DFT results

Within hybrid DFT (HSE06), a neutral yttrium-site vacancy (12-fold site) in Y3Ru3Zn8 in C2/m (supercell of 28 atoms) is found to have a density of states within about 0.4 eV of the Fermi level of 0.494 states/eV per atom.

Y6Sb2As3Te in P-1 was studied in DFT (PBEsol), where its density of states within about 0.4 eV of the Fermi level equals 0.229 states/eV per atom.

Within DFT (r2SCAN), Sr2MoAlO6 in Fm-3m is found to have a density of states within about 0.4 eV of the Fermi level of 0.282 states/eV per atom, a spin polarisation near the Fermi level of 95.58 % and a largest spin moment on one atom of 0.652 μB.

Within BEEF-vdW, CaCr2B6 in Immm is found to have a density of states within about 0.4 eV of the Fermi level of 0.444 states/eV per atom.

Within HISS, a tungsten dopant on a scandium site (12-fold site) in Sc4PdIn3 in P4/mmm (25% W doping) is found to have a density of states within about 0.4 eV of the Fermi level of 0.611 states/eV per atom.

Within r²SCAN+SOC, SrPdAuAsBi in P4/nmm is found to have a density of states within about 0.4 eV of the Fermi level of 0.418 states/eV per atom.

Within hybrid DFT (HSE06), a neutral Pd vacancy (13-fold site) in Hf3TiPd2 in P4mm (24-atom cell) is found to have a density of states within about 0.4 eV of the Fermi level of 0.632 states/eV per atom.

Within r²SCAN+SOC, a neutral Zr vacancy (site 1 of 3) in Hf3Zr3C2N4 in P3m1 (36-atom cell) is found to have a density of states within about 0.4 eV of the Fermi level of 0.237 states/eV per atom.

A neutral sulfur-site vacancy (site 3 of 4) in ordered PtSSe0.75Te0.25 in Pm (supercell of 24 atoms) was studied in r²SCAN+D3(BJ)-ATM, where its density of states within about 0.4 eV of the Fermi level equals 0.267 states/eV per atom.

La substituting for Y in Mg2YGe2 in I4/mmm (1 in 5) was studied in optB88-vdW, where its density of states within about 0.4 eV of the Fermi level equals 0.389 states/eV per atom.

TaVSi2As2 in P4mm was studied in DFT (PBEsol), where its density of states within about 0.4 eV of the Fermi level equals 0.282 states/eV per atom.

Mg6Bi2N in Fm-3m was studied in hybrid DFT (HSE06) (remark: doubtful), where its density of states within about 0.4 eV of the Fermi level equals 0.299 states/eV per atom.